amorphous SiO2 with 4.1 OH per nm², band of the bend of OH bonded to Si (the highest in wavenumber of 3 such; one mode per cell) at the reacting site before the step O-H* + O-Hf(OH)3* → (O)2Hf(OH)2* + H2O (earlier: HfCl4 binds at O-H and loses Cl as HCl, then H2O replaces the grafted group's Cl with OH, releasing HCl (three times)), 1.5 nm² cell; r²SCAN+rVV10 (remark: such values missed their lab check in r2SCAN+rVV10; one small patch, and a learned potential made the glass); harmonic normal-mode frequency: 1128 cm⁻¹; harmonic wavenumber with deuterium substituted for hydrogen: 822 cm⁻¹